{"compound": "stannous telluride", "space_group": "P6_3/mmc", "method": "DFT (r2SCAN)", "Fermi velocity averaged over the Fermi surface [10⁵ m/s]": 5.686}
{"compound": "CdPd", "space_group": "Pm-3m", "system": "at the lattice parameters of PdIn", "method": "hybrid DFT (HSE06)", "remark": "doubtful", "Fermi velocity averaged over the Fermi surface [10⁵ m/s]": 8.738}
{"compound": "omega-phase titanium", "system": "under uniaxial strain of -0.5% in the [0001] direction", "method": "WC", "Fermi velocity averaged over the Fermi surface [10⁵ m/s]": 2.153}
{"compound": "CsCl-type lead monoselenide", "method": "SCAN", "Fermi velocity averaged over the Fermi surface [10⁵ m/s]": 4.508}
{"compound": "Heusler Fe2MnSi", "method": "DFT (PBEsol)", "Fermi velocity averaged over the Fermi surface [10⁵ m/s]": 1.343, "spin polarization near EF [%]": 98.08, "second-order elastic constant C11 [GPa]": 288.7, "second-order elastic constant C12 [GPa]": 253.2, "second-order elastic constant C44 [GPa]": 185.3, "largest local magnetic moment (spin contribution) [μ_B]": 2.429}
{"compound": "AlHfS2", "space_group": "R-3m", "method": "MS1", "remark": "doubtful", "Fermi velocity averaged over the Fermi surface [10⁵ m/s]": 5.677}
{"compound": "AlFeHf2", "space_group": "P4/mmm", "method": "DFT-LDA", "remark": "doubtful", "Fermi velocity averaged over the Fermi surface [10⁵ m/s]": 2.841}
{"compound": "NiAs-type ScTe", "space_group": "P63/mmc", "system": "-1.5% biaxial strain in the (10-10) plane", "method": "LAK", "remark": "doubtful", "Fermi velocity averaged over the Fermi surface [10⁵ m/s]": 2.768}
{"compound": "CV2", "space_group": "P-3m1", "system": "(11-20)-plane biaxial strain: +1%", "method": "DFT (r2SCAN)", "Fermi velocity averaged over the Fermi surface [10⁵ m/s]": 2.331, "energy relative to the unstrained structure [meV per atom]": 3.350, "average of the two in-plane principal stresses (tension taken as positive) [GPa]": 4.901}
{"compound": "GaNi3", "space_group": "I4/mmm", "system": "under uniaxial strain of -0.75% in the [110] direction", "method": "r2SCAN+rVV10+SOC", "Fermi velocity averaged over the Fermi surface [10⁵ m/s]": 1.803}
{"compound": "anti-CdI2-type ditantalum carbide", "method": "MN15-L", "remark": "doubtful", "Fermi velocity averaged over the Fermi surface [10⁵ m/s]": 4.538}
{"compound": "FeMgSc2", "space_group": "P4/mmm", "method": "revTPSS", "remark": "doubtful", "Fermi velocity averaged over the Fermi surface [10⁵ m/s]": 3.343}
{"compound": "ordered Sn0.5Si0.5C", "space_group": "Pmm2", "method": "DFT-LDA", "remark": "doubtful", "Fermi velocity averaged over the Fermi surface [10⁵ m/s]": 6.095}
{"compound": "B2 AlIr", "space_group": "Pm-3m", "method": "SCAN+rVV10", "remark": "doubtful", "Fermi velocity averaged over the Fermi surface [10⁵ m/s]": 4.415}
{"compound": "Cu2WZn", "space_group": "P4/mmm", "method": "DFT (r2SCAN)", "remark": "doubtful", "Fermi velocity averaged over the Fermi surface [10⁵ m/s]": 6.834}
{"compound": "CaGa2Sb", "space_group": "P4/mmm", "method": "r2SCAN+SOC", "remark": "doubtful", "Fermi velocity averaged over the Fermi surface [10⁵ m/s]": 7.267}
{"compound": "LiPtSr2", "space_group": "R3m", "method": "r2SCAN+SOC", "remark": "doubtful", "Fermi velocity averaged over the Fermi surface [10⁵ m/s]": 4.255}
{"compound": "hcp Mg", "space_group": "P63/mmc", "system": "+3% biaxial strain in the (0001) plane, other dimensions held", "method": "TPSS", "Fermi velocity averaged over the Fermi surface [10⁵ m/s]": 10.08, "average of the two in-plane principal stresses (tension taken as positive) [GPa]": 2.424}
{"compound": "Ni2TaZn", "space_group": "P4/mmm", "method": "mBEEF", "remark": "doubtful", "Fermi velocity averaged over the Fermi surface [10⁵ m/s]": 4.197}
{"compound": "tetragonal RhTi", "system": "under uniaxial strain of -3% in the [001] direction", "method": "rSCAN", "Fermi velocity averaged over the Fermi surface [10⁵ m/s]": 3.414}
{"compound": "Au2CdZn", "space_group": "P4/mmm", "system": "started as Cmmm", "method": "PBEsol+D3(BJ)", "remark": "doubtful", "Fermi velocity averaged over the Fermi surface [10⁵ m/s]": 14.34}
{"compound": "CuInNi2", "space_group": "P4/mmm", "method": "DFT (r2SCAN)", "remark": "doubtful", "Fermi velocity averaged over the Fermi surface [10⁵ m/s]": 4.210}
{"compound": "BiTe", "space_group": "P63/mmc", "method": "WC", "Fermi velocity averaged over the Fermi surface [10⁵ m/s]": 4.687}
{"compound": "ordered InAs0.5P0.5", "space_group": "P4/mmm", "method": "DFT-LDA", "remark": "doubtful", "Fermi velocity averaged over the Fermi surface [10⁵ m/s]": 6.673}